Computed values

one-shot HSE06 on r2SCAN+rVV10 orbitals and geometries predicts that an isolated slab with 8 metal-atom layers built from bulk P21/c HfO2 in the (011) orientation (surface substitution 3 O → 2 N, coverage 1 per 37 Å² on each side) (remark: not checked against measurements; the k-mesh can miss a band edge) has an EA (bulk band edge, mean of both faces) of 0.33 eV. one-shot HSE06 on r2SCAN+rVV10 orbitals and geometries predicts that a free-standing (101) film of 2 cation layers cut from rutile (P42/mnm) SnO2 (bare) (remark: not checked against measurements; the k-mesh can miss a band edge) has an EA (bulk band edge, mean of both faces) of 5.92 eV. r2SCAN+rVV10 predicts that a slab model of the antipolar orthorhombic Pbca ZrO2 (001) surface (free-standing, 6 cation layers) (Miller indices referred to a 10.1 × 5.3 × 5.1 Å cell, 2 HF adsorbed per 53 Å² surface cell on each side) (remark: not checked against measurements; sensitive to the arrangement of H; the k-mesh can miss a band edge) has an EA (bulk band edge, mean of both faces) of 2.97 eV. r2SCAN+rVV10 predicts that a free-standing Hf0.5Zr0.5O2 slab (parent phase: polar orthorhombic Pca21, orientation: (101), cation layers: 12) (spontaneous polarization along c, Hf and Zr on alternating atomic planes, 1 × 2 lateral cell, positive face gains and negative face loses 1 O²⁻ per 74 Å²) (remark: not checked against measurements; the k-mesh can miss a band edge) has a depth of the bulk conduction band minimum below the vacuum level of the positive polar face of 2.41 eV. r2SCAN+rVV10 predicts that a free-standing fluorite (Fm-3m) CeO2(110) slab with 8 cation layers (HCl coverage of 2 per 42 Å² on each side) (remark: not checked against measurements; sensitive to the arrangement of H; the k-mesh can miss a band edge) has a bulk-referenced EA on the higher-vacuum-level side of the slab of 5.63 eV and a bulk-referenced electron affinity (lower-vacuum-level side) of 5.43 eV. one-shot HSE06 on r2SCAN+rVV10 orbitals and geometries gives an unsupported ultrathin film of rutile-phase TiO2 (P42/mnm) consisting of 10 cation planes parallel to (001) (cell: 2×2, cell area: 84 Å², HF uptake: 8 per face per cell) (remark: not checked against measurements; sensitive to the arrangement of H; one-shot gaps come out too wide in this compound; the k-mesh can miss a band edge) an electron affinity χ on the side with the higher vacuum level of 4.44 eV, a depth of the conduction band minimum below the lower of the two surface vacuum levels of 4.41 eV and a calculated band gap (counting any surface states) of 4.01 eV. one-shot HSE06 on r2SCAN+rVV10 orbitals and geometries predicts that an unsupported ultrathin film of rutile-phase GeO2 (P42/mnm) consisting of 4 cation planes parallel to (110) (cell: 2×1, cell area: 36 Å², HCl uptake: 2 per face per cell) (remark: not checked against measurements; sensitive to the arrangement of H; the k-mesh can miss a band edge) has an EA (bulk band edge, mean of both faces) of 5.09 eV. one-shot HSE06 on r2SCAN+rVV10 orbitals and geometries predicts that a free-standing (110) film of 6 cation layers cut from rutile (P42/mnm) TiO2 (2×1 cell, bare, doped with 2 Lu for Ti and 1 O vacancy per 38 Å² cell, dopants in the middle layers) (remark: not checked against measurements; one-shot gaps come out too wide in this compound; the k-mesh can miss a band edge; 4f levels left out) has an electron affinity χ on the side with the higher vacuum level of 5.28 eV, a depth of the conduction band minimum below the lower of the two surface vacuum levels of 4.37 eV and a calculated band gap (counting any surface states) of 3.21 eV.